Calculated properties

| Compound | Symmetry | Method | Result |
|---|---|---|---|
| Tl3MnCl5 | I4/mcm | r2SCAN+U+rVV10 | occupied Cl 3p band center relative to the valence band maximum -2.26 eV |
| Sr2Cu2US5 | C2/m | r²SCAN | occupied S 3p band center relative to the valence band maximum -3.40 eV |
| TlAgPbCl4 | P2_1/m | r2SCAN+rVV10 | occupied Pb 6s band center relative to the valence band maximum -6.35 eV; Pb 6p orbital occupancy per atom 1.2; Cl 3p orbital occupancy per atom 5.5; occupied Cl 3p band center relative to the valence band maximum -2.11 eV |
| CsPu2Cl7 | Cmmm | r2SCAN+U | occupied Cl 3p band center relative to the valence band maximum -2.59 eV |
| Ag2ZnSiTe4 | I-4 | r2SCAN+rVV10 | occupied Te 5s band center relative to the valence band maximum -11.41 eV; Te 5p orbital occupancy per atom 4.6; occupied Te 5p band center relative to the valence band maximum -2.82 eV |
| K2NpBr6 | P-31m | r2SCAN+rVV10 | occupied Br 4p band center relative to the valence band maximum -1.58 eV |
| Li2In2Se3S | C2 | r2SCAN+rVV10 | occupied S 3p band center relative to the valence band maximum -1.93 eV |
| Rb4InBr5 | I4 | r2SCAN+rVV10 | occupied Br 4p band center relative to the valence band maximum -2.01 eV |
| BaGeSe3 | P2_1/c | r2SCAN+rVV10 | occupied Se 4p band center relative to the valence band maximum -1.81 eV |
| TlSrSeCl | R3m | r2SCAN+rVV10 | occupied Cl 3p band center relative to the valence band maximum -3.30 eV |
| RbTlCoI4 | P21/m | r2SCAN+U+rVV10 | occupied Co 3d band center relative to the valence band maximum -3.51 eV; I 5p orbital occupancy per atom 5.5; occupied I 5p band center relative to the valence band maximum -1.21 eV |
| BaSnS3 | Cmcm | r2SCAN+rVV10 | occupied S 3p band center relative to the valence band maximum -2.04 eV |
| Y4C2SeS | P-6m2 | r²SCAN | occupied S 3p band center relative to the valence band maximum -3.53 eV |
| Cs4Pb3Cl10 | I4/mmm | r2SCAN+rVV10 | occupied Cl 3p band center relative to the valence band maximum -2.75 eV |
| RbPbSnBr5 | C2/c | r2SCAN+rVV10 | occupied Sn 5s band center relative to the valence band maximum -4.78 eV; Sn 5p orbital occupancy per atom 1.5; Br 4p orbital occupancy per atom 5.5; occupied Br 4p band center relative to the valence band maximum -1.94 eV |
| Na3Tl3AgCl8 | C2/m | r2SCAN+rVV10 | occupied Cl 3p band center relative to the valence band maximum -1.92 eV |
| benjaminite Ag3Bi7S12 | - | r²SCAN | occupied S 3p band center relative to the valence band maximum -2.93 eV |
| Rb2InTiBr6 | P21/c | r2SCAN+U+rVV10 | occupied Ti 3d band center relative to the valence band maximum -2.12 eV; Br 4p orbital occupancy per atom 5.5; occupied Br 4p band center relative to the valence band maximum -2.46 eV |
| CuIn5S8 | P-42m | r²SCAN | occupied S 3p band center relative to the valence band maximum -3.22 eV |
| ordered GaSb0.125As0.875 | F-43m | r²SCAN | occupied Sb 5p band center relative to the valence band maximum -2.72 eV; As 4s orbital occupancy per atom 1.4; occupied As 4s band center relative to the valence band maximum -11.14 eV; As 4p orbital occupancy per atom 3.6; occupied As 4p band center relative to the valence band maximum -3.19 eV |
| Cd3GeBr8 | R-3m | r2SCAN+rVV10 | occupied Br 4p band center relative to the valence band maximum -2.29 eV |
| Cs2PbMnBr6 | P-3m1 | r2SCAN+U+rVV10 | occupied Mn 3d band center relative to the valence band maximum -3.20 eV; Br 4p orbital occupancy per atom 5.6; occupied Br 4p band center relative to the valence band maximum -1.69 eV |
| CsGa3S5 | P2_1/c | r2SCAN+rVV10 | occupied S 3p band center relative to the valence band maximum -2.02 eV |
| CsAgLaBr6 | C2 | r2SCAN+rVV10 | occupied La 4f band center relative to the valence band maximum -1.23 eV; Br 4p orbital occupancy per atom 5.5; occupied Br 4p band center relative to the valence band maximum -1.64 eV |
| LuSCl | Pmmn | r2SCAN+rVV10 | occupied Cl 3p band center relative to the valence band maximum -2.67 eV |
| CsLiCeSe3 | P21/m | r2SCAN+rVV10 | occupied Se 4p band center relative to the valence band maximum -1.17 eV |
| KLiPbCl6 | P312 | r2SCAN+rVV10 | occupied Cl 3p band center relative to the valence band maximum -0.95 eV |
| ScSiTe3 | P-31m | r2SCAN+rVV10 | occupied Te 5p band center relative to the valence band maximum -2.08 eV |
| CsHg2AlSe4 | I222 | r2SCAN+rVV10 | occupied Se 4p band center relative to the valence band maximum -1.56 eV |
| AgAlCr4Se8 | F-43m | r²SCAN | occupied Se 4p band center relative to the valence band maximum -2.91 eV |
| Rb3Bi2InS6 | C2/m | r2SCAN+rVV10 | occupied In 5s band center relative to the valence band maximum -5.64 eV; In 5p orbital occupancy per atom 1.6; S 3p orbital occupancy per atom 4.9; occupied S 3p band center relative to the valence band maximum -1.76 eV |
| EuFe2Cl8 | P2/c | r2SCAN+U+rVV10 | occupied Cl 3p band center relative to the valence band maximum -3.68 eV |